Calculated properties

| compound | symmetry | case | functional | remark | result |
|---|---|---|---|---|---|
| AlRu | Pm-3m, cubic | self-supporting film (orientation (100), thickness 0.75 nm), 5 atomic layers, both faces Al-terminated, with 5.6 F atoms/nm² adsorbed in an ordered layer on the top face, 300 K, current along [011] | RPBE on rescaled r2SCAN geometries | not checked against measurements | ballistic conductance divided by width (G_b/W) 5.91 G₀/nm; specific ballistic conductance G_b/A 0.606 ×10¹⁵ S/m²; specific ballistic conductance (G/A) divided by its bulk value 0.457; (σ/τ)/(σ/τ)_bulk at equal constant τ 0.447; ballistic conductance normalised by that of the bare film for the same transport direction 1.31 |
| Ir | Fm-3m | free-standing 0.67 nm thick (111) film, 3 atomic layers, with 7.8 N atoms/nm² adsorbed in an ordered layer on the top face, 300 K, current along [10-1] | RPBE on rescaled r2SCAN geometries | not checked against measurements | ballistic Landauer conductance per unit width at μ − E_F = -0.2 eV 12.1 G₀/nm; ballistic Landauer conductance per unit width at μ − E_F = -0.1 eV 11.9 G₀/nm; ballistic Landauer conductance per unit width at μ − E_F = +0.1 eV 11.1 G₀/nm; ballistic Landauer conductance per unit width at μ − E_F = +0.2 eV 10.7 G₀/nm |
| Mo | Im-3m, cubic | self-supporting film (orientation (111), thickness 0.46 nm), 5 atomic layers, 300 K, current along [10-1] | PBEsol + non-self-consistent spin-orbit coupling on rescaled r2SCAN geometries | not checked against measurements; very sensitive to the Fermi level | ballistic conductance divided by width (G_b/W) 1.72 G₀/nm; specific ballistic conductance G_b/A 0.296 ×10¹⁵ S/m²; specific ballistic conductance (G/A) divided by its bulk value 0.242; (σ/τ)/(σ/τ)_bulk at equal constant τ 0.0848 |
| NiAl | Pm-3m | free-standing 0.81 nm thick (110) film, 4 atomic layers, 300 K, current along [001] | r²SCAN | not checked against measurements | ballistic conductance divided by width (G_b/W) 10.7 G₀/nm; specific ballistic conductance G_b/A 1.02 ×10¹⁵ S/m²; specific ballistic conductance (G/A) divided by its bulk value 1.04; (σ/τ)/(σ/τ)_bulk at equal constant τ 0.822 |
| MoP | P-6m2 | free-standing 1.75 nm thick (0001) film, 11 atomic layers, both faces Mo-terminated, with 5.5 O atoms/nm² adsorbed in an ordered layer on the top face, 300 K, current along [11-20] | r²SCAN | not checked against measurements | ballistic Landauer conductance per unit width at μ − E_F = -0.2 eV 11.3 G₀/nm; ballistic Landauer conductance per unit width at μ − E_F = -0.1 eV 10.7 G₀/nm; ballistic Landauer conductance per unit width at μ − E_F = +0.1 eV 11.0 G₀/nm; ballistic Landauer conductance per unit width at μ − E_F = +0.2 eV 11.2 G₀/nm |
| Rh | Fm-3m, cubic | self-supporting film (orientation (110), thickness 0.67 nm), 5 atomic layers, with 9.8 H atoms/nm² adsorbed in an ordered layer on the top face, 300 K, current along [001] | RPBE on rescaled r2SCAN geometries | not checked against measurements; functionals differ widely on its moments | ballistic Landauer conductance per unit width at μ − E_F = -0.2 eV 9.41 G₀/nm; ballistic Landauer conductance per unit width at μ − E_F = -0.1 eV 8.80 G₀/nm; ballistic Landauer conductance per unit width at μ − E_F = +0.1 eV 12.1 G₀/nm; ballistic Landauer conductance per unit width at μ − E_F = +0.2 eV 12.5 G₀/nm |
| Cu | Fm-3m, cubic | self-supporting film (orientation (110), thickness 0.76 nm), 6 atomic layers, 300 K, current along [001] | r²SCAN | not checked against measurements | ballistic conductance divided by width (G_b/W) 10.3 G₀/nm; specific ballistic conductance G_b/A 1.05 ×10¹⁵ S/m²; specific ballistic conductance (G/A) divided by its bulk value 0.949; (σ/τ)/(σ/τ)_bulk at equal constant τ 0.774 |
| CoSi2 | Fm-3m, cubic | self-supporting film (orientation (110), thickness 0.75 nm), 4 atomic layers, with 5 F atoms/nm² adsorbed in an ordered layer on the top face, 300 K, current along [001] | r²SCAN | not checked against measurements | ballistic conductance divided by width (G_b/W) 3.13 G₀/nm; specific ballistic conductance G_b/A 0.322 ×10¹⁵ S/m²; specific ballistic conductance (G/A) divided by its bulk value 0.407; (σ/τ)/(σ/τ)_bulk at equal constant τ 0.132; ballistic conductance normalised by that of the bare film for the same transport direction 0.489 |
| WSi2 | I4/mmm, tetragonal | self-supporting film (orientation (110), thickness 0.68 nm), 3 atomic layers, with 5.6 O atoms/nm² adsorbed in an ordered layer on the top face, 300 K, current along [1-10] | r²SCAN | not checked against measurements | ballistic Landauer conductance per unit width at μ − E_F = -0.2 eV 5.90 G₀/nm; ballistic Landauer conductance per unit width at μ − E_F = -0.1 eV 6.86 G₀/nm; ballistic Landauer conductance per unit width at μ − E_F = +0.1 eV 4.44 G₀/nm; ballistic Landauer conductance per unit width at μ − E_F = +0.2 eV 3.45 G₀/nm |
| ScAl3 | Pm-3m, cubic | self-supporting film (orientation (111), thickness 0.71 nm), 3 atomic layers, with 3.5 H atoms/nm² adsorbed in an ordered layer on the top face, 300 K, current along [1-21] | r²SCAN | not checked against measurements | ballistic conductance divided by width (G_b/W) 3.26 G₀/nm; specific ballistic conductance G_b/A 0.357 ×10¹⁵ S/m²; specific ballistic conductance (G/A) divided by its bulk value 0.635; (σ/τ)/(σ/τ)_bulk at equal constant τ 0.346 |
| Ru | P6_3/mmc, hexagonal | self-supporting film (orientation (0001), thickness 1.71 nm), 8 atomic layers, with 7.9 H atoms/nm² adsorbed in an ordered layer on the top face, 300 K, current along [1-100] | PBEsol on rescaled r2SCAN geometries | not checked against measurements | ballistic Landauer conductance per unit width at μ − E_F = -0.2 eV 31.0 G₀/nm; ballistic Landauer conductance per unit width at μ − E_F = -0.1 eV 31.4 G₀/nm; ballistic Landauer conductance per unit width at μ − E_F = +0.1 eV 31.2 G₀/nm; ballistic Landauer conductance per unit width at μ − E_F = +0.2 eV 32.8 G₀/nm |
| CoSi | P2_13, cubic | self-supporting film (orientation (111), thickness 0.76 nm), 12 atomic layers, unlike faces with the top one Co-terminated and cut 0.71 Å above the next Si layer, 300 K, current along [10-1] | RPBE on rescaled r2SCAN geometries | not checked against measurements; functionals differ widely on its moments | ballistic conductance divided by width (G_b/W) 2.67 G₀/nm; specific ballistic conductance G_b/A 0.268 ×10¹⁵ S/m²; specific ballistic conductance (G/A) divided by its bulk value 3.55; (σ/τ)/(σ/τ)_bulk at equal constant τ 3.03; G↑/(G↑ + G↓) in the ballistic limit (↑ = majority spin) 51 % |